compound & symmetry & functional & result \\
\hline
hexagonal TaSe$_2$ & P$\bar{6}$m2 & r2SCAN+rVV10 & exfoliation energy normalised by in-plane area 22.6 meV/Å²; E$_{exf}$ 78 meV/atom; monolayer density of states at the Fermi level 0.46 per eV per atom; monolayer WF 5.46 eV; net moment μ$_{net}$ of the free-standing layer 0.81 μB per formula unit \\
monoclinic VSeCl & C2/m & r2SCAN+rVV10 & exfoliation energy normalised by in-plane area 16.4 meV/Å²; E$_{exf}$ 58 meV/atom; monolayer E$_{vac}$ − E$_{VBM}$ 5.85 eV; single-layer electron affinity 4.98 eV \\
monoclinic Ta$_2$Te$_2$Se & C2/m & r2SCAN+rVV10 & exfoliation energy normalised by in-plane area 23.7 meV/Å²; E$_{exf}$ 83 meV/atom; monolayer WF 4.69 eV; single-layer thickness (outermost atoms, center to center) 5.17 Å; lattice strain on going from bulk to free-standing monolayer 0.0 % \\
monoclinic Pd$_2$SnO$_6$ & C2/m & r2SCAN+rVV10 & exfoliation energy normalised by in-plane area 26.2 meV/Å²; E$_{exf}$ 73 meV/atom; exfoliation energy for a more favorable stacking order 27.2 meV/Å² \\
monoclinic MnTaS$_4$ & P2/m & r2SCAN+rVV10 & exfoliation energy normalised by in-plane area 21.0 meV/Å²; E$_{exf}$ 72 meV/atom; exfoliation energy for a more favorable stacking order 21.3 meV/Å²; monolayer density of states at the Fermi level 0.32 per eV per atom; monolayer WF 5.64 eV \\
RbHC4O4Cl6 & C2/c & r2SCAN+rVV10 & exfoliation energy normalised by in-plane area 12.2 meV/Å²; E$_{exf}$ 23 meV/atom; monolayer E$_{vac}$ − E$_{VBM}$ 7.38 eV; single-layer electron affinity 2.63 eV; single-layer thickness (outermost atoms, center to center) 8.16 Å \\
In(TeO3)F & P21/c & r2SCAN+rVV10 & exfoliation energy normalised by in-plane area 24.9 meV/Å²; E$_{exf}$ 44 meV/atom; monolayer E$_{vac}$ − E$_{VBM}$ 6.97 eV \\
rhombohedral Ba$_2$RhCu$_2$ & R$\bar{3}$m & r2SCAN+rVV10 & exfoliation energy normalised by in-plane area 39.6 meV/Å²; E$_{exf}$ 128 meV/atom; exfoliation energy for a more favorable stacking order 41.7 meV/Å²; monolayer density of states at the Fermi level 0.54 per eV per atom; monolayer WF 2.81 eV \\
monoclinic MoCl$_3$ & C2/m & r2SCAN+U+rVV10 & exfoliation energy normalised by in-plane area 12.8 meV/Å²; E$_{exf}$ 53 meV/atom; monolayer E$_{vac}$ − E$_{VBM}$ 7.55 eV; single-layer electron affinity 3.61 eV \\
Al2P2Se6 & R3 & r2SCAN+rVV10 & exfoliation energy normalised by in-plane area 17.8 meV/Å²; E$_{exf}$ 64 meV/atom; exfoliation energy for a more favorable stacking order 20.0 meV/Å²; work function difference ΔΦ between the two faces of the monolayer 0.45 eV \\
SrCaIrSi & R3m & r2SCAN+rVV10 & exfoliation energy normalised by in-plane area 50.5 meV/Å²; E$_{exf}$ 184 meV/atom; monolayer density of states at the Fermi level 0.67 per eV per atom; work function difference ΔΦ between the two faces of the monolayer 0.47 eV; net moment μ$_{net}$ of the free-standing layer 0.37 μB per formula unit \\
monoclinic Nb$_2$PtS$_6$ & C2/m & r2SCAN+rVV10 & exfoliation energy normalised by in-plane area 23.1 meV/Å²; E$_{exf}$ 77 meV/atom; monolayer density of states at the Fermi level 0.13 per eV per atom; band overlap energy of an isolated layer 0.51 eV; monolayer WF 5.74 eV \\